DFT results

At the B1WC level, a V_Ir× center in IrAlF6 (R-3) (32 atoms per supercell) shows a calculated widest DOS gap near the Fermi level E_F of 1.943 eV, a calculated E_LUMO − E_HOMO of 1.943 eV, a total spin moment m_s of the cell of 3 μ_B and a maximum spin magnetic moment on a single atom of 0.703 μ_B.
According to AM05, WTlO4 (Cmmm) has a N(E) within ~0.4 eV of E_F of 0.280 states/eV per atom.
At the HSE06 level, MgYAlGe2 (P3m1) (remark: doubtful: it includes the strain energy of another functional's geometry) shows an E_form of -0.57 eV per atom.
According to rVV10, a Pb_Ga center in hexagonal YGaO3 (P63cm) (1/6 substitution) (remark: doubtful: the moment doesn't fit the electron count, so bands are partly filled on this k-mesh) has a total spin moment m_s of the cell of 0.877 μ_B and a maximum spin magnetic moment on a single atom of 0.188 μ_B.
At the HSE06 level, InAlI4 (P21/m) shows a calculated widest DOS gap near the Fermi level E_F of 3.478 eV and a calculated E_LUMO − E_HOMO of 3.478 eV.
At the SOGGA level, the (11-20) surface of Ta2NbSiC4 (P3m1) (6.6 Å film) shows a work function φ of 3.99 eV.
At the r2SCAN+D3(BJ) level, a Ge_N center (6-fold site) in ZnHfN2 (P3m1) (1/18 substitution) (remark: doubtful: it includes the strain energy of another functional's geometry) shows a ΔE_sub of 4.65 eV.
At the sX-LDA level, Cs2NaMnH6 (P-3m1) shows a net magnetization of 0.20 μ_B/atom.
According to r2SCAN, a Pt_Sb× center in SrPt5Sb (P-1) (42 atoms per supercell) has an average outward breathing displacement of the defect's nearest neighbours of 0.042 Å and a maximum displacement of a host atom from its unrelaxed position of 0.085 Å.
At the r2SCAN+rVV10 level, a Ge_Si center in ilmenite-type ZnSiO3 (1/8 substitution) shows a ΔE_sub of 3.20 eV.
According to r2SCAN, Mg4Pt5Cu (P4/mmm) has an E_form of -0.76 eV per atom.
According to GW (G₀W₀@r2SCAN), a sheet of TeSe2 (C2/m) (1 layer) has a calculated minimum direct band gap of 3.075 eV.